Calculated properties

In<sub>2</sub>B<sub>2</sub>Al<sub>3</sub>As<sub>7</sub> in R3m, -3% biaxial strain in the (0001) plane
functional: PET-OMat-S (machine-learned potential)
E(ε) − E(0): 16.04 meV atom⁻¹
mean in-plane stress (negative in compression): -3.935 GPa

La2YSbP in Pmc21
functional: AM05
remark: doubtful: it includes the strain energy of another functional's geometry
ΔH<sub>f</sub>: -1.1 eV/atom